Compound	Functional	Remark	Grain boundary energy [J/m²]
Σ43 (761)[-111] symmetric tilt grain boundary in bcc Mo	PBEsol	the same calculation in r2SCAN missed its lab check	1.636